Computed values

- IrTaSi (Pnma): LDA density of states N(E) averaged over approximately E_F ± 0.4 eV 0.329 states/eV per atom
- CuYMg₁₁ (C2/m): HSE06 density of states N(E) averaged over approximately E_F ± 0.4 eV 0.370 states/eV per atom
- ordered NbW₂.₅Mo₂.₅ (C2/m): r2SCAN density of states N(E) averaged over approximately E_F ± 0.4 eV 0.450 states/eV per atom
- MoNbZr₂S₈ (Imm2), neutral S vacancy (site 1 of 4), supercell of 24 atoms: rMS-RPBEl density of states N(E) averaged over approximately E_F ± 0.4 eV 0.433 states/eV per atom
- BiPdMg₂ (P4/mmm), neutral Pd on the Mg site, supercell of 32 atoms: r2SCAN density of states N(E) averaged over approximately E_F ± 0.4 eV 0.323 states/eV per atom
- Pd₁₂Se₁₅Cl (Pm): HSE06 density of states N(E) averaged over approximately E_F ± 0.4 eV 0.373 states/eV per atom
- TiNb (I4/mmm), neutral Ti-on-Nb antisite (site 2 of 2), 32-atom cell: r2SCAN+D3(BJ) density of states N(E) averaged over approximately E_F ± 0.4 eV 1.504 states/eV per atom
- Sc5Si3 (P63/mcm), Bi substituting for Sc (15-fold site), 1 in 20: HSE06 density of states N(E) averaged over approximately E_F ± 0.4 eV 0.447 states/eV per atom